DFT results

Calculations on a complex of a silicon substitutional on gallium and the gallium vacancy (Si(Ga)–V(Ga)) in GaN (0 charge state, S = 1, near-C1 symmetry) with HSE (remark: the ground state is unsure) yield an integrated spin density summed over all Ga sites of -0.03 electrons, an integrated spin density summed over all N sites of 2.02 electrons and an integrated spin density summed over all Si sites of 0.00 electrons.
Calculations on a complex of the zinc vacancy and an interstitial hydrogen atom (V(Zn)–Hᵢ) in InGaZnO₄ (space group No. 10) (Ga/Zn order: rows, net charge: 0, spin: 1/2, symmetry: ~C1) with HSE (remark: this charge is never the stable one) yield an integrated spin density summed over all Ga sites of -0.01 electrons, an integrated spin density summed over all H sites of 0.00 electrons, an integrated spin density summed over all In sites of 0.00 electrons, an integrated spin density summed over all O sites of 1.02 electrons and an integrated spin density summed over all Zn sites of 0.00 electrons.